* MoO₂Br₂(ads) → MoO₂Br(ads) + Br(ads) on Mo(110) at a Si precoverage of 10.7 nm⁻², slab area 1.12 × 10⁻¹⁴ cm² per cell: RPBE//rev-vdW-DF2 (remark: no saddle, as the path falls straight to the products; the top lies below the separated reactants or products) highest energy on the proposed pathway, relative to the vapor-phase reactant -0.77 eV